DFT results

PMe3 adsorbed on bare Cu(111), coverage 1.14 per nm², intact by r2SCAN+rVV10 -> deformation energy of the surface 0.05 eV, deformation energy of the adsorbate 0.05 eV, interaction energy of the deformed adsorbate and surface -1.86 eV, nonlocal dispersion term of the adsorption energy -0.45 eV
EtSH adsorbed on chlorinated monoclinic HfO2(-111), with 2.3 terminal Cl and 6.9 bridging Cl per nm², associative (non-dissociative) adsorption at 0.76 nm⁻² by r2SCAN+rVV10 -> deformation energy of the surface 0.02 eV, deformation energy of the adsorbate 0.02 eV, interaction energy of the deformed adsorbate and surface -0.46 eV, nonlocal dispersion term of the adsorption energy -0.26 eV
MoCl5 adsorbed on Si(100)-(2×1), with one H on each dimer atom, coverage 0.85 per nm², intact by r2SCAN+rVV10 (remark: the gap nearly closes, so it's sensitive to the cell and method) -> deformation energy of the surface 0.10 eV, deformation energy of the adsorbate 0.21 eV, interaction energy of the deformed adsorbate and surface -1.05 eV, nonlocal dispersion term of the adsorption energy -0.46 eV, zero-point energy change on adsorption 0.01 eV, highest harmonic wavenumber of the adsorbate 430 cm-1
H2 adsorbed on fluorinated α-Al2O3(0001), with 15.3 bridging F per nm², coverage 0.73 per nm², intact by r2SCAN+rVV10 -> deformation energy of the surface 0.00 eV, deformation energy of the adsorbate 0.00 eV, interaction energy of the deformed adsorbate and surface -0.04 eV, nonlocal dispersion term of the adsorption energy -0.03 eV, zero-point energy change on adsorption 0.03 eV, highest harmonic wavenumber of the adsorbate 4415 cm-1
HfCp(NMe2)3 adsorbed on amorphous SiO2 with 4.1 Si-CH3 per nm², associative (non-dissociative) adsorption at 0.69 nm⁻² by r2SCAN+rVV10 (remark: one small patch, and a learned potential made the glass) -> deformation energy of the surface 0.01 eV, deformation energy of the adsorbate 0.05 eV, interaction energy of the deformed adsorbate and surface -0.81 eV, nonlocal dispersion term of the adsorption energy -0.57 eV
HNEtMe adsorbed on Ru(0001), with a quarter layer of O in hcp hollows (2×2), associative (non-dissociative) adsorption at 0.99 nm⁻² by r2SCAN+rVV10 -> deformation energy of the surface 0.09 eV, deformation energy of the adsorbate 0.15 eV, interaction energy of the deformed adsorbate and surface -1.90 eV, nonlocal dispersion term of the adsorption energy -0.48 eV
1,2,4-triazole adsorbed on Co(0001), with a full layer of H in fcc hollows, associative (non-dissociative) adsorption at 1.19 nm⁻² by r2SCAN+rVV10 -> deformation energy of the surface 0.00 eV, deformation energy of the adsorbate 0.00 eV, interaction energy of the deformed adsorbate and surface -0.41 eV, nonlocal dispersion term of the adsorption energy -0.29 eV
AlEt3 adsorbed on amorphous Si3N4 with 4.3 NH2 and 4.3 NH per nm², associative (non-dissociative) adsorption at 0.86 nm⁻² by r2SCAN+rVV10 (remark: one small patch, and a learned potential made the glass; the surface is metastable, as it has a lower form) -> deformation energy of the surface 0.37 eV, deformation energy of the adsorbate 0.47 eV, interaction energy of the deformed adsorbate and surface -2.62 eV, nonlocal dispersion term of the adsorption energy -0.52 eV